We ran CCSD(T)//ωB97X-D3(BJ) on the gas-phase protolysis Ta(OH)2I3 + H2O → Ta(OH)3I2 + HI (remark: the same calculation in ωB97M-V missed its lab check on activation energies; its basis overbinds saddles with such heavy atoms, so the barrier is probably too low) and found that its transition-state enthalpy at 298 K (relative to the separated reactants, singlet path, step 2 of 2) is -16.3 kJ/mol.

When Br at the Sb position (Br<sub>Sb</sub>) in GaAlSb<sub>2</sub> (P-4m2) (chemically ordered alloy) is calculated with DD-RSH-CAM (remark: a further charge may be stable), the highest stable charge is 2 e and the lowest stable charge is 0.00 e.